First-principles data

At the transition-state theory on r2SCAN+rVV10 (no better than guessing on published processes) level, the initial uptake of HfI4 after the inhibitor acetic acid (100 Pa; a full layer wherever it stays) on bare W(110) versus amorphous Si₃N₄ with surface densities of 4.3 nm⁻² NH₂ and 4.3 nm⁻² NH (p_precursor = 10 Pa) (remark: this method missed its lab check on sticking probabilities; first steps on ideal surfaces, not a film's selectivity; one patch of a glass that a learned potential made; the slab has a lower form; this approach missed its lab check on selectivity; uptake on Si3N4 may be too low; uptake on W(110) may be too low) shows a log10[uptake rate on W(110) / uptake rate on Si₃N₄] at 250 °C of -31.8 and a log10[uptake rate on W(110) / uptake rate on Si₃N₄] at 350 °C of -26.6.